Computed values

[phonons alone in r2SCAN, at 300 K] Sr₂Pd₂Zn in Immm: mean free path of electrons at 300 K in r2SCAN = 12.3 nm
[r2SCAN+rVV10] V₃OBr₆ in C2/m: density = 4.50 g/cm³, energy above competing phases = 4 meV/atom, cohesive energy = 4.12 eV/atom